First-principles data

compound, space group, system, functional, remark, result
Ba4O8SbY, No. 65, hole-type charge carriers, HSE06 with spin–orbit coupling, "The holes are so heavy that they may hop rather than move in bands, which the calculation assumes", thermopower at 300 K for a doping level of 1e+18 cm⁻³ 693 μV K⁻¹; thermopower at 300 K for a doping level of 1e+19 cm⁻³ 495 μV K⁻¹; thermopower at 300 K for a doping level of 1e+20 cm⁻³ 300 μV K⁻¹; thermopower at 300 K for a doping level of 1e+21 cm⁻³ 120 μV K⁻¹
RuSi2, No. 64, electron carriers, HSE06 with spin–orbit coupling, -, thermopower at 300 K for a doping level of 1e+18 cm⁻³ -460 μV K⁻¹; thermopower at 300 K for a doping level of 1e+19 cm⁻³ -271 μV K⁻¹; thermopower at 300 K for a doping level of 1e+20 cm⁻³ -127 μV K⁻¹; thermopower at 300 K for a doping level of 1e+21 cm⁻³ -74 μV K⁻¹
AlCuHg2Se4, No. 82, hole-type charge carriers, HSE06 with spin–orbit coupling, -, thermopower at 300 K for a doping level of 1e+18 cm⁻³ 511 μV K⁻¹; thermopower at 300 K for a doping level of 1e+19 cm⁻³ 316 μV K⁻¹; thermopower at 300 K for a doping level of 1e+20 cm⁻³ 148 μV K⁻¹; thermopower at 300 K for a doping level of 1e+21 cm⁻³ 59 μV K⁻¹
GaAlSb2, R3m, electrons, HSE06 with spin–orbit coupling, -, thermopower at 300 K for a doping level of 1e+18 cm⁻³ -184 μV K⁻¹; thermopower at 300 K for a doping level of 1e+19 cm⁻³ -82 μV K⁻¹; thermopower at 300 K for a doping level of 1e+20 cm⁻³ -69 μV K⁻¹
BaF5Ga, No. 19, electron carriers, HSE06 with spin–orbit coupling, -, thermopower at 300 K for a doping level of 1e+18 cm⁻³ -419 μV K⁻¹; thermopower at 300 K for a doping level of 1e+19 cm⁻³ -226 μV K⁻¹; thermopower at 300 K for a doping level of 1e+20 cm⁻³ -77 μV K⁻¹
Ba3HfO9Sn2, No. 164, hole-type charge carriers, r2SCAN with spin–orbit coupling, -, thermopower at 300 K for a doping level of 1e+18 cm⁻³ 738 μV K⁻¹; thermopower at 300 K for a doping level of 1e+19 cm⁻³ 540 μV K⁻¹; thermopower at 300 K for a doping level of 1e+20 cm⁻³ 343 μV K⁻¹; thermopower at 300 K for a doping level of 1e+21 cm⁻³ 156 μV K⁻¹
chalcopyrite magnesium germanium arsenide, -, electron carriers, r2SCAN with spin–orbit coupling, -, thermopower at 300 K for a doping level of 1e+18 cm⁻³ -218 μV K⁻¹; thermopower at 300 K for a doping level of 1e+19 cm⁻³ -88 μV K⁻¹; thermopower at 300 K for a doping level of 1e+20 cm⁻³ -110 μV K⁻¹; thermopower at 300 K for a doping level of 1e+21 cm⁻³ -61 μV K⁻¹
Li4Ba3Sn8, C2/m, holes, r2SCAN with spin–orbit coupling, "The undoped crystal's own electrons and holes change the coefficient by 10 μV/K or more up to 10²⁰ per cm³ at 300 K, up to 10²¹ at 600 K and up to 10²¹ at 900 K, and the second set's often at heavier doping and lower temperature too. Those values, of which some even have their sign reversed, hang on the overlap, and on giving electrons and holes the same relaxation time. r2SCAN can close a real gap. HSE06 gives these bands no gap", thermopower at 300 K for a doping level of 1e+18 cm⁻³ -37 μV K⁻¹; thermopower at 300 K for a doping level of 1e+19 cm⁻³ -37 μV K⁻¹; thermopower at 300 K for a doping level of 1e+20 cm⁻³ -35 μV K⁻¹; thermopower at 300 K for a doping level of 1e+21 cm⁻³ 31 μV K⁻¹
AlO5ScSr2, No. 46, electron carriers, r2SCAN with spin–orbit coupling, -, thermopower at 300 K for a doping level of 1e+18 cm⁻³ -417 μV K⁻¹; thermopower at 300 K for a doping level of 1e+19 cm⁻³ -225 μV K⁻¹; thermopower at 300 K for a doping level of 1e+20 cm⁻³ -76 μV K⁻¹
tetragonal BiLaOS2, -, hole-type charge carriers, r2SCAN with spin–orbit coupling, "The undoped crystal's own electrons and holes change the coefficient by 10 μV/K or more up to 10¹⁸ per cm³ at 600 K and up to 10¹⁹ at 900 K, and the second set's often at heavier doping and lower temperature too. Those values, of which some even have their sign reversed, hang on the gap, and on giving electrons and holes the same relaxation time. r2SCAN usually makes a gap too narrow. HSE06 gives these bands a gap of 0.68 eV", thermopower at 300 K for a doping level of 1e+18 cm⁻³ 500 μV K⁻¹; thermopower at 300 K for a doping level of 1e+19 cm⁻³ 302 μV K⁻¹; thermopower at 300 K for a doping level of 1e+20 cm⁻³ 107 μV K⁻¹; thermopower at 300 K for a doping level of 1e+21 cm⁻³ 31 μV K⁻¹
α-calcium borohydride, No. 70, hole-type charge carriers, r2SCAN with spin–orbit coupling, -, thermopower at 300 K for a doping level of 1e+18 cm⁻³ 610 μV K⁻¹; thermopower at 300 K for a doping level of 1e+19 cm⁻³ 415 μV K⁻¹; thermopower at 300 K for a doping level of 1e+20 cm⁻³ 235 μV K⁻¹; thermopower at 300 K for a doping level of 1e+21 cm⁻³ 94 μV K⁻¹
AgPS3, No. 12, hole-type charge carriers, r2SCAN with spin–orbit coupling, -, thermopower at 300 K for a doping level of 1e+18 cm⁻³ 694 μV K⁻¹; thermopower at 300 K for a doping level of 1e+19 cm⁻³ 496 μV K⁻¹; thermopower at 300 K for a doping level of 1e+20 cm⁻³ 298 μV K⁻¹; thermopower at 300 K for a doping level of 1e+21 cm⁻³ 110 μV K⁻¹
Ba2HfS5Zn, No. 36, hole-type charge carriers, r2SCAN with spin–orbit coupling, "The undoped crystal's own electrons and holes change the coefficient by 10 μV/K or more up to 10¹⁸ per cm³ at 900 K, and the second set's often at heavier doping and lower temperature too. Those values hang on the gap, and on giving electrons and holes the same relaxation time. r2SCAN usually makes a gap too narrow. HSE06 gives these bands a gap of 1.90 eV", thermopower at 300 K for a doping level of 1e+18 cm⁻³ 524 μV K⁻¹; thermopower at 300 K for a doping level of 1e+19 cm⁻³ 331 μV K⁻¹; thermopower at 300 K for a doping level of 1e+20 cm⁻³ 168 μV K⁻¹; thermopower at 300 K for a doping level of 1e+21 cm⁻³ 59 μV K⁻¹
Sr2Sb2O2S3, C2/m, electrons, r2SCAN with spin–orbit coupling, -, thermopower at 300 K for a doping level of 1e+18 cm⁻³ -477 μV K⁻¹; thermopower at 300 K for a doping level of 1e+19 cm⁻³ -286 μV K⁻¹; thermopower at 300 K for a doping level of 1e+20 cm⁻³ -138 μV K⁻¹; thermopower at 300 K for a doping level of 1e+21 cm⁻³ -33 μV K⁻¹
CdSnSb2, I-42d, electrons, r2SCAN with spin–orbit coupling, "The undoped crystal's own electrons and holes change the coefficient by 10 μV/K or more up to 10¹⁸ per cm³ at 300 K, up to 10¹⁹ at 600 K and up to 10¹⁹ at 900 K, and the second set's often at heavier doping and lower temperature too. Those values hang on the gap, and on giving electrons and holes the same relaxation time. r2SCAN usually makes a gap too narrow", thermopower at 300 K for a doping level of 1e+18 cm⁻³ -91 μV K⁻¹; thermopower at 300 K for a doping level of 1e+19 cm⁻³ -81 μV K⁻¹; thermopower at 300 K for a doping level of 1e+20 cm⁻³ -82 μV K⁻¹
ordered MgSnAs0.5P1.5, No. 5, electron carriers, r2SCAN with spin–orbit coupling, -, thermopower at 300 K for a doping level of 1e+18 cm⁻³ -259 μV K⁻¹; thermopower at 300 K for a doping level of 1e+19 cm⁻³ -100 μV K⁻¹; thermopower at 300 K for a doping level of 1e+20 cm⁻³ -99 μV K⁻¹; thermopower at 300 K for a doping level of 1e+21 cm⁻³ -64 μV K⁻¹